DFT results

Calculations on Ta2Nb5Co6 in R-3m with DFT-r2SCAN yield a formation energy of -0.10 eV per atom.
Calculations on YCo₃ in No. 63 with DFT-r2SCAN yield a formation energy of -0.09 eV per atom.
Calculations on CaNiPN in No. 129 with DFT-r2SCAN yield a formation energy of -1.10 eV per atom.
With DFT-r2SCAN, we obtain for Pt₅Cu₇ in No. 3 a formation energy of -0.15 eV per atom.
With DFT-r2SCAN, we obtain for RbPdRu₂O₈ in No. 12 a formation energy of -0.95 eV per atom.
With r2SCAN+U+rVV10, we obtain for Rb₃NaMnCl₆ in No. 166 a formation energy of -2.01 eV per atom.
Calculations on Sr₂PdP₂ in No. 12 with DFT-r2SCAN yield a formation energy of -1.13 eV per atom.
Calculations on BaMg6In4 in P-6m2 with DFT-r2SCAN yield a formation energy of -0.27 eV per atom.
With DFT-r2SCAN, we obtain for TiCrGaC in No. 187 a formation energy of -0.48 eV per atom.
Calculations on CoNi₂Zn in No. 47 with DFT-r2SCAN yield a formation energy of -0.07 eV per atom.
Calculations on Ni₁₄GaSn in No. 123 with DFT-r2SCAN yield a formation energy of -0.06 eV per atom.
Calculations on ScHfZn₄ in No. 47 with DFT-r2SCAN yield a formation energy of -0.34 eV per atom.
Calculations on FeCuSb6 in C2/m with DFT-r2SCAN yield a formation energy of 0.06 eV per atom.
Calculations on C₂₂H₁₈O₆ in No. 5 with r2SCAN+rVV10 yield a formation energy of -0.22 eV per atom.
With r2SCAN+rVV10, we obtain for CH3OSCl in P21/c a formation energy of -0.43 eV per atom.
Calculations on TiTa₆Nb₂ in No. 164 with DFT-r2SCAN yield a formation energy of 0.02 eV per atom.